Computed values

Interstitial Ru in 2H-MoTe2 [P63/mmc] was studied in r2SCAN+rVV10 (remark: this charge state isn't settled), where its net atomic charge of Ru from Bader analysis, defect charge state 0 equals -0.19 e.